First-principles data

1. hexagonal La₂O₂S, neutral point defect Oᵢ, 30 atoms/cell: GGA-PBEsol largest shift of a host atom 0.397 Å
2. CsCl-type MgTl, neutral point defect Cᵢ, 32 atoms/cell: GGA-PBEsol largest shift of a host atom 0.541 Å
3. Sr3Mg3N4 [P2/m], neutral H interstitial, 30-atom cell: GGA-PBE largest shift of a host atom 1.083 Å
4. Ga₃Al₄PAs₆ [No. 8], neutral point defect Asᵢ, 42 atoms/cell: GGA-PBEsol largest shift of a host atom 1.310 Å
5. epsilon-HfH2 [I4/mmm], neutral N interstitial, 24-atom cell: r²SCAN largest shift of a host atom 0.156 Å
6. Ge3Sn [P-4m2], neutral Li interstitial, 32-atom cell: GGA-PBEsol largest shift of a host atom 0.055 Å
7. Ga₃AlN₄ [No. 156], neutral point defect Liᵢ, 32-atom simulation cell, +3% equibiaxial strain parallel to (0001): GGA-PBEsol largest shift of a host atom 0.109 Å
8. HfMoC [No. 62], neutral point defect Hfᵢ, 24 atoms/cell: GGA-PBE largest shift of a host atom 0.709 Å
9. LuRu3C [Cmmm], neutral C interstitial, under +2.4% of biaxial strain in the (110) plane (on the ordered crystal's own axes), 30-atom cell: GGA-PBEsol largest shift of a host atom 0.223 Å
10. BAl₃P₂As₂ [No. 156], neutral point defect Oᵢ, 32 atoms/cell: r²SCAN largest shift of a host atom 0.477 Å
11. Cd₂Be₂S₃Te [No. 156], neutral point defect v_S (next to 1 Be), 32 atoms/cell: GGA-PBE largest shift of a host atom 0.907 Å
12. HfSiO₄ [No. 216], neutral point defect v_O, 24 atoms/cell: GGA-PBE largest shift of a host atom 0.306 Å
13. BeCdSeS [No. 25], neutral point defect v_S, 32 atoms/cell: GGA-PBEsol largest shift of a host atom 0.642 Å
14. BiSbSeTe2 [R3m], neutral Te interstitial, 35-atom cell: PBE+D3(BJ) largest shift of a host atom 1.719 Å
15. Mg5Zn2O7 [P-1], neutral H interstitial, 28-atom cell: GGA-PBE largest shift of a host atom 0.240 Å
16. In₆P₃As₂Sb [No. 115], neutral point defect Inᵢ, 24 atoms/cell: GGA-PBEsol largest shift of a host atom 1.865 Å
17. graphite (C) [No. 194], neutral point defect Fᵢ, 36 atoms/cell: rev-vdW-DF2 largest shift of a host atom 0.224 Å
18. In₂SeS [No. 187], neutral point defect Sᵢ, 32 atoms/cell: PBE+D3(BJ) largest shift of a host atom 0.863 Å
19. YLuTa₂O₈ [No. 5], neutral point defect Luᵢ, 24 atoms/cell: r²SCAN largest shift of a host atom 0.357 Å
20. Co3Sn2S2 [R-3m], neutral Sn-on-Co antisite, 28-atom cell: GGA-PBEsol largest shift of a host atom 0.349 Å
21. ThO2 [Pnma], neutral Li interstitial, 24-atom cell: r²SCAN largest shift of a host atom 0.294 Å
22. ZrS₂ [No. 14], neutral point defect Zrᵢ, 24 atoms/cell: GGA-PBEsol largest shift of a host atom 0.400 Å
23. rock-salt SnSe [Fm-3m], neutral O interstitial, 32-atom cell: GGA-PBE largest shift of a host atom 0.388 Å
24. Y₂Sc₂Si₃ [No. 187], neutral point defect Siᵢ, 28 atoms/cell: GGA-PBEsol largest shift of a host atom 1.475 Å
25. Ba₂Pd₇Hg₃O₁₄ [No. 12], neutral point defect Hgᵢ, 26 atoms/cell: GGA-PBE largest shift of a host atom 0.192 Å
26. CuBiSCl2 [Cmcm], neutral Bi interstitial, 30-atom cell: PBE+D3(BJ) largest shift of a host atom 1.574 Å
27. Janus PtSSe [No. 156], neutral point defect Sᵢ, 27 atoms/cell: PBE+D3(BJ) largest shift of a host atom 1.645 Å
28. ScGaAl₂Se₆ [No. 146], neutral point defect Xeᵢ, 40 atoms/cell: r²SCAN largest shift of a host atom 2.972 Å
29. SnSi4C5 [R3m], neutral Cu interstitial, 30-atom cell: GGA-PBE largest shift of a host atom 0.135 Å
30. rutile GeO2 [P42/mnm], neutral O interstitial, under -0.5% of biaxial strain in the (001) plane, 24-atom cell: GGA-PBEsol largest shift of a host atom 0.591 Å
31. GeBiSbSe₄ [No. 160], neutral point defect Seᵢ, 28 atoms/cell: rev-vdW-DF2 largest shift of a host atom 1.177 Å
32. SnSi₂Ge₃ [No. 156], neutral point defect Geᵢ, 24 atoms/cell: GGA-PBE largest shift of a host atom 1.794 Å